Calculated properties

At the HSE06 level, Pt on Si's site next to interstitial H in diamond cubic Si in Fd-3m (charge 0, spin 1/2, about Cs symmetry, nucleus: Si with 4 Si at 2.36 to 2.38 Å, 3.89 Å from the atom with the most spin, mean of 2 alike) (remark: the isotropic part lacks core polarization) shows an isotropic ²⁹Si hyperfine coupling a of -14.9 MHz and an axial ²⁹Si hyperfine coupling b (A∥ = a + 2b) of -2.86 MHz.